Calculated properties

At the HSE06 level, cubic SrSnO3 (Pm-3m) shows a computed electronic band gap of 3.21 eV. Measurements on SrSnO3 (Pnma) find a band gap of 4.16 eV.

At the r2SCAN level, Co2NiAl (F-43m) shows a computed electronic band gap of 0.00 eV.

At the HSE06 level, rhombohedral perovskite CsGeI3 shows a computed electronic band gap of 1.41 eV. In experiments on it, the band gap is 1.6 eV.

At the PBE level, Li9Co2Al3 (P4/mmm) shows a computed electronic band gap of 0.00 eV.